Calculated properties

| formula | space group | case | method | remark | result |
|---|---|---|---|---|---|
| Au5Ag | P-62m | - | SCAN+rVV10 | - | density of states N(E) averaged over approximately EF ± 0.2 eV 0.278 states/eV per atom |
| ZrSi2C3 | Imm2 | - | SevenNet-0 (machine-learned potential) | - | lowest ω_opt(Γ) (< 0 if imaginary) 163.0 cm-1 |
| Sr2AsBr | R-3m | (0001) biaxial strain, ε = +1.2% | vdW-DF-cx | - | volume per atom 33 A^3/atom |
| NbNi3 | Pmmn | +2% uniaxial strain along [010], other dimensions held | GGA-PBEsol | without LO-TO splitting | highest phonon wavenumber at q = 0 (without LO–TO splitting) 260 cm-1 |
| Cd5SSeTe3 | R3m | - | r²SCAN | - | lowest ω_opt(Γ) (< 0 if imaginary) 21.21 cm-1 |
| Co3PdMn4 | Im-3m | - | LDA | - | calculated band-gap energy 0.0 eV |
| InGaY4P6 | Cm | - | MS0 | doubtful: it includes the strain energy of another functional's geometry | E_form -1.0 eV/atom |
| ZrTi2MoGe2 | P4mm | - | GGA-PBEsol | - | density of states N(E) averaged over approximately EF ± 0.2 eV 0.639 states/eV per atom; VRH shear modulus G 72.01 GPa; VRH Young's modulus 187.8 GPa; elastic stiffness coefficient c11 215.6 GPa; elastic stiffness coefficient c12 151.5 GPa; elastic stiffness coefficient c13 99.54 GPa |